Simulation summary

Mo0.5W0.5S2 (#194), random alloy
functional: HSE06
gaps to the conduction edge at other points (K): 1.56 eV

ZrS0.519Te1.481 (#164), random alloy
functional: HSE06
gaps to the conduction edge at other points (near k = (0, 0.35, 0.33)): 0.32 eV

Ba0.9Sr0.1WO4 (#88), random alloy
functional: HSE06
gaps to the conduction edge at other points (near k = (0.36, 0.54, 0)): 6.41 eV
gaps to the conduction edge at other points (near k = (0.3, 0.06, 1)): 6.58 eV

MoSe0.743S1.257 (#160), random alloy
functional: HSE06
gaps to the conduction edge at other points (near k = (0.33, 0.33, 0)): 1.47 eV
gaps to the conduction edge at other points (near k = (0.33, 0.34, 0.5)): 1.49 eV

Al0.109Ga0.891As (#216), random alloy
functional: HSE06
gaps to the conduction edge at other points (L): 1.83 eV

ZnGe0.625Si0.375P2 (I-42d), random alloy
functional: HSE06
gaps to the conduction edge at other points (zone-boundary point k = (0.5, 0.5, 0)): 2.28 eV

Bi2O2Te0.625Se0.375 (#139), random alloy
functional: HSE06
remark: The cell didn't keep the structure that is given, since the atoms of one kind of site moved 0.09 Å together, so its values are those of a distorted form
gaps to the conduction edge at other points (zone-boundary point k = (0.5, 0.5, 0)): 0.95 eV

Hf0.367Zr0.633S3 (P21/m), random alloy
functional: HSE06
gaps to the conduction edge at other points (Γ): 2.01 eV
gaps to the conduction edge at other points (zone-boundary point k = (0.5, 0, 0)): 2.44 eV